compound & system & functional & remark & H$_{rel}$ (298 K, separated reactants as zero) [kJ/mol] \\
\hline
reactant complex of the gas-phase protolysis Mo((CH3)3CN)2(N(CH3)2)2 + H2O2 → Mo((CH3)3CN)2(N(CH3)2)(OOH) + HN(CH3)2 & in the singlet electronic state & PBE0-D3(BJ)//ωB97X-D3(BJ) & not checked against measurements & -33.1 \\
pre-reaction complex of the gas-phase protolysis Ti(CH$_{3}$)(NH$_{2}$)Cl$_{2}$ + NH$_{3}$ → Ti(CH$_{3}$)(NH$_{2}$)$_{2}$Cl + HCl & in the singlet electronic state & PBE0-D3(BJ)//ωB97X-D3(BJ) & not checked against measurements & -57.0 \\
reactant complex of the gas-phase reaction Mo(CO)5 + Si(OH)3(Si(OH)3) → Mo(Si(OH)3)2(CO)5 & singlet; second reactant: a molecular model of an oxygen vacancy, which is an Si-Si bond; surface modeled: silica & PBE0-D3(BJ)//ωB97X-D3(BJ) & not checked against measurements & -96.3 \\
intermediate of the gas-phase ligand exchange Ni(Me-amd)2 + AlH3 → NiH(Me-amd) + AlH2(Me-amd) & singlet, with both the old and the new bonds; Me-amd: N,N'-dimethylacetamidinate & r²SCAN-D4//ωB97X-D3(BJ) & not checked against measurements; spin-contaminated & -235.4 \\